Calculated properties

Q: What does DFT (r2SCAN) give for TaNb₄N₅ (C2/m, no. 12) (remark: doubtful: it includes the strain energy of another functional's geometry)?
A: The ΔHf is -1.16 eV/atom.

Task: estimate the PET-OMAD-S (machine-learned potential) result for PbCdSSe (R3m, no. 160).
Answer: ΔHf -0.52 eV/atom